First-principles data

NaCl (Fm-3m, No. 225), under (111)[11-2] shear, all other stress components relaxed by r²SCAN (remark: past the first instability in r2SCAN) → E_strain at shear strain γ = 28% 96.4 meV per atom, E_strain at shear strain γ = 31.5% 118.3 meV per atom, E_strain at shear strain γ = 35% 141.0 meV per atom, E_strain at shear strain γ = 38.5% 164.8 meV per atom, E_strain at shear strain γ = 42% 188.9 meV per atom, E_strain at shear strain γ = 45.5% 212.9 meV per atom
zincblende SiGe (F-43m, No. 216), vacant Si site next to a B atom occupying a Si lattice site (Va_Si–B_Si), an ordered alloy, charge 0, Cs symmetry, local vibrational mode: the 3rd highest of 3, mainly a stretch of Ge-B by r²SCAN (remark: the cell may be too small; may depend on the cell's size and k-points) → harmonic wavenumber 486 cm^-1, harmonic LVM frequency for ¹⁰B instead of ¹¹B at the defect B site 507 cm^-1
amorphous InGaZnO4 of low density (4.75 g/cm³), O atom (bonded to 2 In and 1 Ga; 2.82 Å from the defect) at an O vacancy holding one H (charge -1; as H on metal; the missing O was bonded to 3 In; nearest metals In at 1.7 Å, In at 1.7 Å, In at 2.2 Å, Zn at 3.1 Å and Zn at 3.3 Å) by HSE06 on r2SCAN geometries (remark: such values missed their lab check; a learned potential made the glass; it may ionize in a larger cell; metals trap two of the electrons, and in HSE06 such forms are almost never as stable as charge +1) → ¹⁷O NMR quadrupolar coupling parameter C_Q 2.88 MHz
rocksalt MgO, B atom occupying a Mg lattice site (B_Mg), charge +1, C3v symmetry, local vibrational mode: the highest of 3, 2-fold degenerate by RPBE at r2SCAN's lattice (remark: its lab check passed, but had no case like this) → harmonic wavenumber 1118 cm^-1